Within PBE0-D3(BJ)//ωB97X-D3(BJ), the post-reaction complex for the gas-phase ligand metathesis Zn(C2H5)2 + AlH3 → ZnH(C2H5) + AlH2(C2H5) (multiplicity = 1) (remark: not checked against measurements) is found to have an enthalpy change from the free reactants at 298 K of -129.7 kJ/mol.
the reactant complex of the gas-phase ligand exchange Rh(cod)Cp + AlH3 → RhH(cod) + AlH2Cp (singlet; cod: 1,5-cyclooctadiene) was studied in PW6B95-D3(BJ)//ωB97X-D3(BJ) (remark: not checked against measurements), where its enthalpy change from the free reactants at 298 K equals -61.9 kJ/mol.
an intermediate of the gas-phase ligand exchange Hf(CH3O)4 + BH3 → HfH(CH3O)3 + BH2OCH3 (singlet, with both the old and the new bonds) was studied in PBE0-D3(BJ)//ωB97X-D3(BJ) (remark: not checked against measurements), where its enthalpy change from the free reactants at 298 K equals -140.9 kJ/mol.
the precomplex for the vapor-phase conversion of HfI4 and Si(OH)(CH3)(OSiH3)2 into Hf(OSi(CH3)(OSiH3)2)I3 and HI (singlet; second reactant: a molecular model of a silanol beside a methyl; surface modeled: a low-k organosilicate) was studied in r²SCAN-D4//ωB97X-D3(BJ) (remark: not checked against measurements), where its enthalpy change from the free reactants at 298 K equals -63.8 kJ/mol.
Within r²SCAN-D4//ωB97X-D3(BJ), an intermediate of the gas-phase reaction Al(CH3CH(CH3)O)(CH3)2 + Si(OCH3)(OSiH3)3 → Al(CH3O)(CH3)2 + Si(OSiH3)3(OCH(CH3)2) (singlet, with both the old and the new bonds; second reactant: a molecular model of a methoxy group; surface modeled: silica) (remark: not checked against measurements) is found to have an enthalpy change from the free reactants at 298 K of -113.0 kJ/mol.
the precursor complex in the gas-phase ligand metathesis of Al(CH3)2Cl with AlI3 giving Al(CH3)ClI and Al(CH3)I2 (multiplicity = 1) was studied in PBE0-D3(BJ)//ωB97X-D3(BJ) (remark: not checked against measurements), where its enthalpy change from the free reactants at 298 K equals -124.9 kJ/mol.
the precursor complex for gas-phase conversion of WCl5 and Si(OH)(OSiH3)3 into W(OH)Cl4 and SiCl(OSiH3)3 (doublet; second reactant: a molecular model of a lone silanol; surface modeled: silica) was studied in r²SCAN-D4//ωB97X-D3(BJ) (remark: not checked against measurements; strong spin-orbit coupling is left out), where its enthalpy change from the free reactants at 298 K equals -79.0 kJ/mol.
the reactant complex of the gas-phase reaction CH3C(O)OH + Si(CH3)(OSiH3)3 → CH4 + Si(OSiH3)3(OC(O)(CH3)) (singlet; second reactant: a molecular model of a methyl; surface modeled: a low-k organosilicate) was studied in r²SCAN-D4//ωB97X-D3(BJ) (remark: not checked against measurements), where its enthalpy change from the free reactants at 298 K equals -33.5 kJ/mol.
Within PW6B95-D3(BJ)//ωB97X-D3(BJ), the pre-reactive complex in the gas-phase insertion reaction of SiH2I2 with SiH2 to give SiH3SiHI2 (multiplicity = 1) (remark: not checked against measurements) is found to have an enthalpy change from the free reactants at 298 K of -63.0 kJ/mol.
Within r²SCAN-D4//ωB97X-D3(BJ), the reactant complex of the gas-phase protolysis Si(CH3)3(N(CH3)2) + HCOOH → Si(CH3)2(N(CH3)2)(OCHO) + CH4 (singlet) (remark: not checked against measurements) is found to have an enthalpy change from the free reactants at 298 K of -54.0 kJ/mol.
Within PW6B95-D3(BJ)//ωB97X-D3(BJ), the prereactive complex in the gas-phase abstraction reaction of MoO2F2 with CH3 forming MoO2F and CH3F (multiplicity = 2) (remark: not checked against measurements) is found to have an enthalpy change from the free reactants at 298 K of -11.3 kJ/mol.
Within PW6B95-D3(BJ)//ωB97X-D3(BJ), an intermediate of the gas-phase ligand exchange WOF4 + AlCl3 → WOClF3 + AlCl2F (singlet, with both the old and the new bonds) (remark: not checked against measurements) is found to have an enthalpy change from the free reactants at 298 K of -106.1 kJ/mol.
the reactant-side complex (gas-phase oxidative addition, RhCl(PF3)2 + CH4 → RhH(CH3)Cl(PF3)2) (multiplicity = 1) was studied in r²SCAN-D4//ωB97X-D3(BJ) (remark: not checked against measurements), where its enthalpy change from the free reactants at 298 K equals -43.1 kJ/mol.
Within PBE0-D3(BJ)//ωB97X-D3(BJ), the reactant complex of the gas-phase ligand exchange Pt(acac)2 + AlH(CH3)2 → PtH(acac) + Al(acac)(CH3)2 (singlet; acac: acetylacetonate) (remark: not checked against measurements) is found to have an enthalpy change from the free reactants at 298 K of -68.4 kJ/mol.
the product complex of the gas-phase reaction Al(CH3CH(CH3)O)(CH3)2 + B(OH)(OSiH3)2 → Al(OB(OSiH3)2)(CH3)2 + CH3CH(CH3)OH (singlet; second reactant: a molecular model of boron's hydroxyl; surface modeled: silica) was studied in PW6B95-D3(BJ)//ωB97X-D3(BJ) (remark: not checked against measurements), where its enthalpy change from the free reactants at 298 K equals -134.4 kJ/mol.
the reactant complex of the gas-phase reaction MoH2Cp2 + Si(OH)(NH2)3 → MoH(OSi(NH2)3)Cp2 + H2 (singlet; second reactant: a molecular model of a silanol on nitride; surface modeled: silicon nitride) was studied in ωB97M-V//ωB97X-D3(BJ) (remark: not checked against measurements), where its enthalpy change from the free reactants at 298 K equals -36.9 kJ/mol.
the reactant complex (RC) of the protolysis AlCl3(g) + CH3OH(g) → Al(CH3O)Cl2(g) + HCl(g) (multiplicity = 1) was studied in PW6B95-D3(BJ)//ωB97X-D3(BJ) (remark: not checked against measurements), where its enthalpy change from the free reactants at 298 K equals -127.9 kJ/mol.
the reactant complex of the gas-phase abstraction Ir(acac)(CO)2 + CH3 → Ir(CH3C(O)CHC(CH2)O)(CO)2 + CH4 (doublet; acac: acetylacetonate) was studied in PW6B95-D3(BJ)//ωB97X-D3(BJ) (remark: not checked against measurements), where its enthalpy change from the free reactants at 298 K equals -4.7 kJ/mol.
the reactant complex (RC) of the protolysis RhCl(PF3)2(g) + HI(g) → RhI(PF3)2(g) + HCl(g) (multiplicity = 1) was studied in PW6B95-D3(BJ)//ωB97X-D3(BJ) (remark: not checked against measurements), where its enthalpy change from the free reactants at 298 K equals -78.5 kJ/mol.
the prereactive complex in the gas-phase abstraction reaction of InCl3 with SiCl3 forming InCl2 and SiCl4 (multiplicity = 2) was studied in PBE0-D3(BJ)//ωB97X-D3(BJ) (remark: not checked against measurements), where its enthalpy change from the free reactants at 298 K equals -34.3 kJ/mol.
Within PBE0-D3(BJ)//ωB97X-D3(BJ), the product complex of the gas-phase abstraction RuOF4 + H → RuOF3 + HF (doublet) (remark: not checked against measurements) is found to have an enthalpy change from the free reactants at 298 K of -312.0 kJ/mol.
Within PW6B95-D3(BJ)//ωB97X-D3(BJ), the product complex of the gas-phase ligand exchange NbF5 + Al(N(CH3)2)3 → Nb(N(CH3)2)F4 + Al(N(CH3)2)2F (multiplicity = 1) (remark: not checked against measurements) is found to have an enthalpy change from the free reactants at 298 K of -234.8 kJ/mol.
Within PW6B95-D3(BJ)//ωB97X-D3(BJ), the reactant complex of the gas-phase ligand exchange InCl3 + AlH(CH3)2 → InHCl2 + Al(CH3)2Cl (singlet) (remark: not checked against measurements) is found to have an enthalpy change from the free reactants at 298 K of -102.1 kJ/mol.
Within r²SCAN-D4//ωB97X-D3(BJ), the gas-phase reactant complex for MoO2Br2 + Si(OH)2(OSiH3)2 → MoO(OSi(OH)(OSiH3)2)(OH)Br2 (singlet; second reactant: a molecular model of a geminal silanol; surface modeled: silica) (remark: not checked against measurements) is found to have an enthalpy change from the free reactants at 298 K of -39.8 kJ/mol.
the post-reaction complex for the gas-phase ligand metathesis MoCl5 + Zn(C2H5)2 → Mo(C2H5)Cl4 + Zn(C2H5)Cl (multiplicity = 2) was studied in PW6B95-D3(BJ)//ωB97X-D3(BJ) (remark: not checked against measurements), where its enthalpy change from the free reactants at 298 K equals -183.9 kJ/mol.
Within r²SCAN-D4//ωB97X-D3(BJ), the reactant-complex minimum on the gas-phase potential energy surface for HfI4 + cyclo[OSiH2OSiH2OSiH2OSiH2] → Hf(OSiH2OSiH2OSiH2OSiH2I)I3 (singlet; second reactant: a molecular model of a siloxane ring of four Si; surface modeled: silica) (remark: not checked against measurements) is found to have an enthalpy change from the free reactants at 298 K of -18.4 kJ/mol.
Within PW6B95-D3(BJ)//ωB97X-D3(BJ), the reactant complex of the gas-phase ligand exchange Ru(C2H5)Cp(CO)2 + AlH3 → RuH(C2H5)(CO)2 + AlH2Cp (multiplicity = 1) (remark: not checked against measurements) is found to have an enthalpy change from the free reactants at 298 K of -51.9 kJ/mol.
an intermediate in the gas-phase exchange of ligands between NbF5 and Al(CH3)2Cl to give NbClF4 and Al(CH3)2F (2S+1 = 1, both reactant-side and product-side bonds present) was studied in PW6B95-D3(BJ)//ωB97X-D3(BJ) (remark: not checked against measurements), where its enthalpy change from the free reactants at 298 K equals -117.1 kJ/mol.
Within r²SCAN-D4//ωB97X-D3(BJ), the reactant complex of the gas-phase reaction MoO2Br2 + C6H5OH → MoO(OC6H5)(OH)Br2 (singlet; second reactant: a molecular model of a phenolic hydroxyl; surface modeled: an oxidised carbon mask, or a resist) (remark: not checked against measurements) is found to have an enthalpy change from the free reactants at 298 K of -26.1 kJ/mol.
Within ωB97M-V//ωB97X-D3(BJ), the product complex of the gas-phase ligand exchange HfCl4 + Al(N(CH3)2)3 → Hf(N(CH3)2)Cl3 + Al(N(CH3)2)2Cl (singlet) (remark: not checked against measurements) is found to have an enthalpy change from the free reactants at 298 K of -199.3 kJ/mol.
the post-reaction complex for the gas-phase ligand metathesis CrO2Cl2 + Al(CH3)3 → CrO2(CH3)Cl + Al(CH3)2Cl (multiplicity = 1) was studied in r²SCAN-D4//ωB97X-D3(BJ) (remark: not checked against measurements), where its enthalpy change from the free reactants at 298 K equals -151.9 kJ/mol.
the reactant complex of the gas-phase ligand exchange IrCl3 + Zn(C2H5)2 → Ir(C2H5)Cl2 + Zn(C2H5)Cl (triplet) was studied in r²SCAN-D4//ωB97X-D3(BJ) (remark: not checked against measurements; strong spin-orbit coupling is left out), where its enthalpy change from the free reactants at 298 K equals -60.1 kJ/mol.